4H-SiC, C-site P adjacent to C-site N, 4H host, +1 charge state, spin-1/2 center on two hexagonal C sites, symmetry close to C1 by r2SCAN on HSE06 geometries (remark: sensitive to the k-mesh) → total spin population on the C atoms 0.26 electrons, total spin population on the N atoms 0.06 electrons, total spin population on the P atoms 0.01 electrons, total spin population on the Si atoms 0.67 electrons